{"formula": "rutile (TiO₂)", "case": "sheared by +5.4% between the [110] and [001] axes", "xc": "WC", "hole effective mass (harmonic mean over directions) [m0]": 3.357, "experiment": "unstrained TiO2 (anatase, I41/amd): hole mass 0.8 m_e"}
{"formula": "InAl3N4", "sg": "Cm", "case": "+3% uniaxial strain along [010]", "xc": "DFT (r2SCAN)", "hole effective mass (harmonic mean over directions) [m0]": 1.157, "ΔE vs. the undeformed cell [meV atom⁻¹]": 8.614, "tension-positive uniaxial stress [GPa]": 7.941}
{"formula": "SrGeS₂", "sg": "Pmc2₁, orthorhombic", "xc": "rev-vdW-DF2", "hole effective mass (harmonic mean over directions) [m0]": 0.475}
{"formula": "ordered Sc₀.₅In₀.₅N", "sg": "Fd-3m, cubic", "xc": "DFT (PBE)", "hole effective mass (harmonic mean over directions) [m0]": 0.643, "Hill-averaged shear modulus G_H [GPa]": 99.90, "Hill-averaged Young's modulus [GPa]": 252.7, "frequency of the highest optical mode at Γ in the computed cell [1/cm]": 568.1, "energy relative to the R-3m ordering [meV atom⁻¹]": 2.914, "polycrystalline Poisson's ratio ν (Hill average)": 0.265}
{"formula": "orthorhombic ZnGeN2", "sg": "Pna21", "case": "+1.5% shear strain between [001] and [010]", "xc": "DFT (PBEsol)", "hole effective mass (harmonic mean over directions) [m0]": 0.492, "ΔE vs. the undeformed cell [meV atom⁻¹]": 0.702, "τ [GPa]": 1.314}
{"formula": "Ga₄AlP₄As", "sg": "Imm2, orthorhombic", "xc": "PW91", "hole effective mass (harmonic mean over directions) [m0]": 0.220}
{"formula": "Ge₂InSbTe₅", "sg": "Cm, monoclinic", "case": "ε_biax = +3% in the (100) plane", "xc": "DFT (PBE)", "remark": "doubtful", "hole effective mass (harmonic mean over directions) [m0]": 0.411}
{"formula": "Sc₂InGaO₆", "sg": "R3, rhombohedral", "case": "ε_biax = +0.5% in the (0001) plane", "xc": "r²SCAN+rVV10", "remark": "doubtful", "hole effective mass (harmonic mean over directions) [m0]": 2.268}
{"formula": "SrAl₂TiO₆", "sg": "I-42m, tetragonal", "xc": "RPBE", "hole effective mass (harmonic mean over directions) [m0]": 1.111}
{"formula": "TlTaO4", "sg": "Cmc21", "xc": "DFT (PBEsol)", "hole effective mass (harmonic mean over directions) [m0]": 3.625}
{"formula": "CdMgPF", "sg": "P-6m2, hexagonal", "xc": "PW91", "hole effective mass (harmonic mean over directions) [m0]": 0.686}
{"formula": "RbScH4", "sg": "I-4m2", "xc": "DFT (PBEsol)", "hole effective mass (harmonic mean over directions) [m0]": 0.735}
{"formula": "GeSi2C3", "sg": "P63mc", "case": "-1.6% biaxial strain in the (11-20) plane", "xc": "GLLB-SC", "hole effective mass (harmonic mean over directions) [m0]": 0.607}
{"formula": "In₃GaSe₃S", "sg": "P3m1, trigonal", "case": "ε_biax = -2% in the (0001) plane", "xc": "rVV10", "hole effective mass (harmonic mean over directions) [m0]": 0.141, "ΔE vs. the undeformed cell [meV atom⁻¹]": 5.751, "⟨σ_∥⟩ (tension positive) [GPa]": -1.692}
{"formula": "SnGeSi₂O₈", "sg": "P2/m, monoclinic", "xc": "DFT (r2SCAN)", "hole effective mass (harmonic mean over directions) [m0]": 1.377}
{"formula": "GeC₃O₈", "sg": "C2, monoclinic", "case": "(001) in-plane biaxial strain of +4.5%, no out-of-plane cell relaxation", "xc": "GLLB-SC", "hole effective mass (harmonic mean over directions) [m0]": 2.514}
{"formula": "Li₂Co₃TaO₈", "sg": "R-3m, rhombohedral", "xc": "PW91", "hole effective mass (harmonic mean over directions) [m0]": 2.720}
{"formula": "GeSi₁₃", "sg": "R3m, rhombohedral", "case": "ε_biax = +2% in the (0001) plane", "xc": "DFT (PBE)", "hole effective mass (harmonic mean over directions) [m0]": 0.208, "ΔE vs. the undeformed cell [meV atom⁻¹]": 10.43, "⟨σ_∥⟩ (tension positive) [GPa]": 3.912}
{"formula": "ordered W₀.₇₅Mo₀.₂₅O₃", "sg": "Amm2, orthorhombic", "case": "uniaxially strained by +2.4% along [010], zero transverse strain", "xc": "DFT (PBE)", "remark": "doubtful", "hole effective mass (harmonic mean over directions) [m0]": 1.714}
{"formula": "Ca₂BiNbO₆", "sg": "I4/m, tetragonal", "xc": "DFT (PBEsol)", "hole effective mass (harmonic mean over directions) [m0]": 0.441}
{"formula": "In₂GaAl₃As₆", "sg": "Cm, monoclinic", "xc": "DFT (PBE)", "hole effective mass (harmonic mean over directions) [m0]": 0.107}
{"formula": "β-quartz GeO₂", "case": "pressure: 4 GPa", "xc": "DFT (PBE)", "remark": "doubtful", "hole effective mass (harmonic mean over directions) [m0]": 3.493}
{"formula": "Ta3SbN4O4", "sg": "Cm", "xc": "WC", "hole effective mass (harmonic mean over directions) [m0]": 1.277}
{"formula": "Cs₃ZnCl₅", "sg": "I4/mcm, tetragonal", "case": "uniaxially strained by +1.5% along [100], zero transverse strain", "xc": "DFT (PBE)", "remark": "doubtful", "hole effective mass (harmonic mean over directions) [m0]": 2.401}